crystal	symmetry	case	functional	remark	result
orthorhombic ordered Sn0.5Ge0.5Se2	Cmmm, no. 65	-	TPSS	-	mean density of states in a window of roughly ±0.2 eV centred on EF 0.406 states/eV per atom
rhombohedral TiGaO3	R3c, no. 161	-	DFT-PBE	-	mean density of states in a window of roughly ±0.2 eV centred on EF 0.543 states/eV per atom; spin polarisation in the vicinity of the Fermi level 98.79 %; highest spin moment of any atom 0.870 μ_B
trigonal ScGe2GaTe5	P3m1, no. 156	+2% biaxial strain in the (0001) plane	rVV10	-	mean density of states in a window of roughly ±0.2 eV centred on EF 0.418 states/eV per atom; mean in-plane stress (negative in compression) 1.101 GPa
CuZnO2	P4/nmm	-	DFT-PBE	doubtful	mean density of states in a window of roughly ±0.2 eV centred on EF 0.248 states/eV per atom
tetragonal CoNi2Ge6	I4/mmm, no. 139	+1% biaxial strain in the (001) plane	DFT-r2SCAN	-	mean density of states in a window of roughly ±0.2 eV centred on EF 0.361 states/eV per atom
monoclinic Si2CGe	Cm, no. 8	-3.6% biaxial strain in the (010) plane, other dimensions held	AM05	-	mean density of states in a window of roughly ±0.2 eV centred on EF 0.115 states/eV per atom
hexagonal BiNbSe4	P-6m2, no. 187	-3.6% biaxial strain in the (0001) plane	PBE+D3(BJ)	-	mean density of states in a window of roughly ±0.2 eV centred on EF 0.838 states/eV per atom; E(ε) − E(0) 22.56 meV/atom; mean in-plane stress (negative in compression) -3.991 GPa
Zr2CoNiSi4	Pm	+1.5% biaxial strain in the (001) plane	DFT-PBEsol	-	mean density of states in a window of roughly ±0.2 eV centred on EF 0.351 states/eV per atom; E(ε) − E(0) 4.508 meV/atom; mean in-plane stress (negative in compression) 3.283 GPa
hexagonal Ru2Pt	P-62m, no. 189	-	vdW-DF	-	mean density of states in a window of roughly ±0.2 eV centred on EF 1.158 states/eV per atom
PbSi3C2Ge2	Cmm2	-3% uniaxial strain along [001]	revPBE	-	mean density of states in a window of roughly ±0.2 eV centred on EF 0.267 states/eV per atom
γ-Nb4N3	I4/mmm	-1.5% biaxial strain in the (110) plane	DFT-PBE	-	mean density of states in a window of roughly ±0.2 eV centred on EF 0.401 states/eV per atom; E(ε) − E(0) 9.342 meV/atom; mean in-plane stress (negative in compression) -8.197 GPa
rhombohedral BaTiPCl	R3m, no. 160	on the lattice of BaHfPCl	DFT-PBE	doubtful	mean density of states in a window of roughly ±0.2 eV centred on EF 0.571 states/eV per atom
hexagonal ReSSe	P6_3mc, no. 186	on the lattice of WSSe	optB88-vdW	-	mean density of states in a window of roughly ±0.2 eV centred on EF 1.041 states/eV per atom
orthorhombic W3Ta5	Cmm2, no. 35	-	DFT-r2SCAN	-	mean density of states in a window of roughly ±0.2 eV centred on EF 0.841 states/eV per atom
Pd2Ni2SiGe3	Pm	+3% uniaxial strain along [100], other dimensions held	DFT-PBEsol	-	mean density of states in a window of roughly ±0.2 eV centred on EF 0.354 states/eV per atom; E(ε) − E(0) 9.195 meV/atom; applied uniaxial stress (σ > 0 for tension) 6.296 GPa
trigonal Ti2MoN3	P-3m1, no. 164	at 4.5 GPa	TPSS	-	mean density of states in a window of roughly ±0.2 eV centred on EF 0.484 states/eV per atom
cubic V6GaSn	Pm-3, no. 200	spins ferromagnetic	DFT-PBEsol	-	mean density of states in a window of roughly ±0.2 eV centred on EF 1.577 states/eV per atom; spin polarisation in the vicinity of the Fermi level -21.56 %; highest spin moment of any atom 0.199 μ_B
In2BSb3	P-3m1	-2% biaxial strain in the (11-20) plane	DFT-PBEsol	-	mean density of states in a window of roughly ±0.2 eV centred on EF 0.454 states/eV per atom; mean in-plane stress (negative in compression) -2.246 GPa
trigonal Ga3NPAs	P3m1, no. 156	-	DFT-PBE	-	mean density of states in a window of roughly ±0.2 eV centred on EF 0.097 states/eV per atom
monoclinic ordered Hf0.5Zr0.25Ti0.25Si	Pm, no. 6	+0.75% shear strain between [010] and [001]	DFT-PBEsol	-	mean density of states in a window of roughly ±0.2 eV centred on EF 0.262 states/eV per atom; E(ε) − E(0) 0.447 meV/atom; stress in shear 1.166 GPa
half-Heusler MnCuSb	-	on the lattice of MnPtSb	DFT-r2SCAN	-	mean density of states in a window of roughly ±0.2 eV centred on EF 0.305 states/eV per atom; mean Fermi velocity ⟨vF⟩ 6.069 10⁵ m/s; spin polarisation in the vicinity of the Fermi level 11.71 %; GH 32.42 GPa; modulus of elasticity (Hill average) 82.62 GPa; elastic stiffness coefficient c11 90.37 GPa
AlBNP	R3m	-	DFT (LDA)	-	mean density of states in a window of roughly ±0.2 eV centred on EF 0.160 states/eV per atom
monoclinic AlRh	C2/m, no. 12	-	DFT-PBEsol	-	mean density of states in a window of roughly ±0.2 eV centred on EF 0.509 states/eV per atom; mean Fermi velocity ⟨vF⟩ 5.056 10⁵ m/s
rhombohedral CaFe2ZrO6	R32, no. 155	on the lattice of CaAl2ZrO6	BLYP	-	mean density of states in a window of roughly ±0.2 eV centred on EF 0.534 states/eV per atom; spin polarisation in the vicinity of the Fermi level -50.76 %; highest spin moment of any atom 2.272 μ_B
trigonal PbReS2Se2	P3m1, no. 156	at 6 GPa	rev-vdW-DF2	-	mean density of states in a window of roughly ±0.2 eV centred on EF 0.880 states/eV per atom
hexagonal GaBNP	P-6m2, no. 187	-	DFT (LDA)	doubtful	mean density of states in a window of roughly ±0.2 eV centred on EF 0.223 states/eV per atom
Ta2GaC MAX phase	-	-	rVV10	-	mean density of states in a window of roughly ±0.2 eV centred on EF 0.404 states/eV per atom
Nb2Mo	Fmmm	-	DFT-r2SCAN	-	mean density of states in a window of roughly ±0.2 eV centred on EF 0.818 states/eV per atom; mean Fermi velocity ⟨vF⟩ 6.389 10⁵ m/s
PtSn2	Fm-3m	on the lattice of PtGa2	DFT-PBE	-	mean density of states in a window of roughly ±0.2 eV centred on EF 0.275 states/eV per atom; mean Fermi velocity ⟨vF⟩ 8.209 10⁵ m/s; GH 27.29 GPa; modulus of elasticity (Hill average) 79.48 GPa; elastic stiffness coefficient c11 351.3 GPa; elastic stiffness coefficient c12 276.5 GPa
Pb2TiCrO6	P4/mmm	-	WC	-	mean density of states in a window of roughly ±0.2 eV centred on EF 0.299 states/eV per atom; spin polarisation in the vicinity of the Fermi level 99.98 %; highest spin moment of any atom 1.859 μ_B
rhombohedral CuScCr2Se6	R3, no. 146	-	DFT-PBE	-	mean density of states in a window of roughly ±0.2 eV centred on EF 0.436 states/eV per atom; spin polarisation in the vicinity of the Fermi level 46.18 %; highest spin moment of any atom 2.597 μ_B
VMoN2	P-6m2	-	DFT-PBE	-	mean density of states in a window of roughly ±0.2 eV centred on EF 0.393 states/eV per atom; mean Fermi velocity ⟨vF⟩ 3.761 10⁵ m/s